r2SCAN run on CaMnSi₂O₆ in #148, -3% axial strain in the [11-20] direction finished: lowest optical phonon frequency at Γ (imaginary shown as negative) = 127.0 cm⁻¹
PBEsol run on WPd₃ in #139, +2% [110] uniaxial strain, lateral dimensions fixed finished: lowest optical phonon frequency at Γ (imaginary shown as negative) = 107.0 cm⁻¹
AM05+SOC run on TiAl3-type VPd₃, biaxially strained by +2% in the (001) plane finished: magnetic moment per atom = 0.13 μB per atom
LDA run on CsTlCu₂Br₃Cl in #1 finished: average volume per atom = 30.1 Å3/atom
HSE06 run on Mg3Cu3S4Te2 in P3m1, at 2 GPa finished: average volume per atom = 21.9 Å3/atom
HSE06 run on In₂Al₂P₃As in #115, +3% axial strain in the [110] direction finished: a-axis lattice constant = 4.094 angstrom, c = 11.36 angstrom, mass density = 3.939 g/cc, mean nearest-neighbor separation = 2.469 angstrom, shortest center-to-vertex distance in the Al coordination polyhedron = 2.409 angstrom, distance from Al to its farthest first-shell neighbor = 2.418 angstrom
PBEsol run on ZrWSi in #69 finished: electron-phonon resistivity at 300 K = 51.7 μΩ·cm
MACE-MPA-0 (machine-learned potential) run on MgCuN in #131 finished: G_H = 51.70 GPa, Young's modulus (Voigt–Reuss–Hill average) = 134.0 GPa, C11 = 285.6 GPa, C12 = 77.04 GPa, C13 = 41.10 GPa, C33 = 151.7 GPa